DFT results

monoclinic ordered InP0.5As0.25Sb0.25 (space group Cm), Se dopant on an As site (site 2 of 2), 1 in 4; SG4; calculated E_LUMO − E_HOMO 0.000 eV